Computed values

Crystal & Space group & Case & Functional & Remark & Result & measured \\
\hline
SbNO & #24 & - & SevenNet-l3i5 (machine-learned potential) & - & G_VRH 11.31 GPa; Young's modulus (Voigt–Reuss–Hill average) 29.04 GPa; Voigt-Reuss-Hill Poisson ratio ν_VRH 0.284; polycrystalline longitudinal sound velocity 3.023 km/s; v_t (polycrystal) 1.659 km/s; elastic-constant Debye temperature T_D 201.4 K & - \\
Ba-Ni-Ag compound Ba6NiAg & #163 & - & DFT (PBEsol) & - & elastic stiffness c33 25.45 GPa; elastic stiffness c44 6.90 GPa; Voigt-Reuss-Hill Poisson ratio ν_VRH 0.264; polycrystalline longitudinal sound velocity 2.276 km/s; v_t (polycrystal) 1.289 km/s; elastic-constant Debye temperature T_D 117.7 K & - \\
CS14 & #166 & under 1 GPa pressure & optB88-vdW & - & electron band mass 0.49 m_0 & - \\
Ca-Ni-Pd-Al compound CaNi2Pd2Al6 & #38 & - & DFT (PBEsol) & without LO-TO splitting & highest-frequency Γ mode without LO–TO splitting 345 cm⁻¹ & - \\
lithium cadmium chloride LiCdCl3 & #36 & in the unit cell of LiZnCl3 & HSE06+D3(BJ) & - & calculated smallest direct gap 4.770 eV & - \\
chalcopyrite copper gallium ditelluride & #122 & uniaxial strain ∥ [110]: +0.5% & hybrid DFT (HSE06) & - & calculated energy band gap 1.31 eV & unstrained CuGaTe2 (chalcopyrite, I-42d): band gap 1.23 eV \\
disodium hexafluorotitanate & #162 & in the unit cell of Ag2TiF6 & DFT (PBEsol) & - & elastic stiffness c33 55.35 GPa; elastic stiffness c44 16.08 GPa; Voigt-Reuss-Hill Poisson ratio ν_VRH 0.228; polycrystalline longitudinal sound velocity 4.079 km/s; v_t (polycrystal) 2.422 km/s; elastic-constant Debye temperature T_D 329.4 K & - \\
Hf-Ag compound Hf2Ag5 & #139 & - & DFT (PBEsol) & - & volume 18.1 Å^3/atom & - \\
cesium titanium selenide CsTiSe2 & #15 & - & DFT (r2SCAN) & - & largest local spin magnetic moment μ_spin 0.878 Bohr magnetons & - \\
Ce-Ni-Cd compound CeNiCd & #189 & - & MACE-MPA-0 (machine-learned potential) & - & G_VRH 24.83 GPa; Young's modulus (Voigt–Reuss–Hill average) 66.69 GPa; elastic stiffness c11 95.03 GPa; elastic stiffness c12 53.93 GPa; elastic stiffness c13 61.79 GPa; elastic stiffness c33 91.62 GPa & - \\
Pt-Ni compound Pt5Ni & #123 & without spin polarization & vdW-DF2 & doubtful: it includes the strain energy of another functional's geometry & total energy relative to the FM-initialised calculation 42.92 meV per Ni atom & - \\
Sn2GeSi & #166 & - & PET-OMat-S (machine-learned potential) & without LO-TO splitting & highest-frequency Γ mode without LO–TO splitting 346 cm⁻¹ & - \\
Co-Ni-Cu compound Co2Ni2Cu & #160 & - & DFT (r2SCAN) & - & volume 10.8 Å^3/atom & - \\
dysprosium rubidium selenide DyRbSe2 & #166 & - & DFT (PBEsol) & - & density 5.683 g/cc; average distance from each atom to its closest neighbor 2.994 Å; lattice parameter a 4.176 Å; lattice parameter c 23.56 Å; average distance from the Rb site to its 6 nearest neighbors 3.391 Å & - \\
C6N6O3 & #4 & - & rVV10 & - & calculated smallest direct gap 2.673 eV & - \\
Zr-Ta-Ru-Ga compound Zr5TaRu8Ga2 & #10 & - & DFT (r2SCAN) & - & lattice parameter a 7.802 Å; cell parameter along the b axis 4.500 Å; lattice parameter c 7.806 Å; density 10.19 g/cc; average distance from each atom to its closest neighbor 2.705 Å; β angle of the conventional unit cell 109.5 deg & - \\
CuTiNS & #166 & - & PET-OMat-S (machine-learned potential) & - & volume 13.0 Å^3/atom & - \\
InNbF5 & Imma & - & DFT (PBEsol) & - & density of states N(E) averaged over approximately E_F ± 0.4 eV 0.444 states/eV per atom & - \\
W-Ni compound W3Ni & #223 & in the unit cell of Cr3Ni & DFT (r2SCAN) & - & density of states N(E) averaged over approximately E_F ± 0.2 eV 0.629 states/eV per atom; largest local spin magnetic moment μ_spin 0.000 Bohr magnetons & - \\
strontium copper germanide Sr2CuGe & #160 & - & MACE-MPA-0 (machine-learned potential) & - & lowest ω_opt(Γ) (< 0 if imaginary) 77.50 cm⁻¹ & - \\
PdPt2Al4 & C2/m & - & DFT (PBEsol) & - & density 9.306 g/cc; average distance from each atom to its closest neighbor 2.523 Å; lattice parameter a 13.29 Å; cell parameter along the b axis 2.892 Å; lattice parameter c 6.372 Å; β angle of the conventional unit cell 118.3 deg & - \\
InSiTe3 & #162 & strained +4.5% in shear between [11-20] and [1-100] & r2SCAN+D3(BJ) & - & E_onset (α = 10 μm⁻¹) 1.587 eV; 589 nm reflectivity 37.74 %; RI at 589 nm 3.954; extinction coefficient k at 589 nm 0.928; RI at 193 nm 1.368; extinction coefficient k at 193 nm 2.598 & - \\
V-Mn-Co compound V6MnCo & #65 & - & DFT (r2SCAN) & - & volume 12.2 Å^3/atom & - \\
Sc-Fe-Au compound Sc3Fe2Au & #123 & - & DFT (PBEsol) & - & density 7.754 g/cc; average distance from each atom to its closest neighbor 2.684 Å; lattice parameter a 3.149 Å; lattice parameter c 9.579 Å; mean first-shell distance ⟨R⟩ for the Sc site 2.851 Å & - \\